Computed values

Formula & Space group & System & Theory & Remark & Result & experimental value \\
\hline
RbScS$_{2}$ & - & slab cut parallel to the (11$\bar{2}$0) plane, approx. thickness 10 Å, Cs instead of the outermost Rb & HISS & - & electron affinity (EA) 1.69 eV & - \\
CoCl$_{3}$ & - & neutral missing cobalt atom (VCo) in a sheet, simulation box of 32 atoms & GGA-PBEsol & - & calculated largest E$_{g}$ near the Fermi energy 0.737 eV; calculated electronic gap between occupied and empty levels 0.019 eV & - \\
SiGe$_{2}$ & C222$_{1}$ & - & r²SCAN & - & E$_{form}$ 0.20 eV/atom & - \\
Pd$_{12}$CuIn$_{3}$ & P4/mmm & cadmium at the palladium position (CdPd) (site 1 of 5), 1 in every 24 substituted & GGA-PBEsol & - & electronic density of states near the Fermi level (within about 0.4 eV) 0.736 states/eV per atom & - \\
TiNb5C2N4 & P1 & O substituting for C (next to 6 Nb), 1 in 8 & r²SCAN & doubtful & energy of substitution -2.72 eV & - \\
MgCu2SiSe4 & Pmn21 & - & DD-RSH-CAM & - & calculated largest E$_{g}$ near the Fermi energy 2.699 eV; calculated electronic gap between occupied and empty levels 2.699 eV & - \\
Ti$_{2}$Pt$_{3}$ & Cmcm & (0 0 1)-oriented surface, 4.6 Å slab & r2SCAN+SOC & - & workfunction 4.52 eV & - \\
ordered WSTe$_{0.5}$Se$_{0.5}$ & Imm2 & - & PET-MAD-S 1.6+D3(BJ) (machine-learned potential) & - & E$_{form}$ -0.65 eV/atom & - \\
Ga4Al3As7 & Imm2 & neutral Al interstitial, 28-atom cell, from the pure elements & r²SCAN & doubtful: it includes the strain energy of another functional's geometry & defect formation enthalpy ΔH$_{f}$ 3.70 eV & - \\
Be2SnGeAs4 & I-4 & Ga substituting for Ge, 1 in 4 & r²SCAN & - & a-axis length 5.494 Å; c-axis length 11.12 Å; mean dopant-site bond length (CN = 4) 2.453 Å; change in cell volume per atom -0.202 % & - \\
Ba2ZnIn & I4/mmm & - & HSE & - & calculated band gap 0.00 eV & - \\
Ti$_{5}$Si$_{3}$ & I4/mcm & - & vdW-DF3-opt1 & - & electronic density of states near the Fermi level (within about 0.4 eV) 1.072 states/eV per atom & - \\
RhAl3 & P42/mnm & neutral Rh-on-Al antisite (8-fold site), 32-atom cell, Rh-rich & r²SCAN & - & defect formation enthalpy ΔH$_{f}$ -1.61 eV & - \\
La$_{6}$GeTe$_{3}$S$_{2}$ & C2/m & - & r2SCAN+SOC & - & electronic density of states near the Fermi level (within about 0.4 eV) 0.456 states/eV per atom & - \\
ZrIrSi & Pnma & (1 0 0)-oriented surface, 6.5 Å slab & HSE & - & calculated band gap 0.00 eV & bulk ZrIrSi (C37 (Co2Si type), Pnma): band gap 0 eV (a metal, no gap) \\
NbWS$_{2}$Se$_{2}$ & Cm & neutral missing sulfur atom (VS) (site 4 of 4), simulation box of 24 atoms & vdW-DF3-opt1 & - & electronic density of states near the Fermi level (within about 0.4 eV) 0.513 states/eV per atom & - \\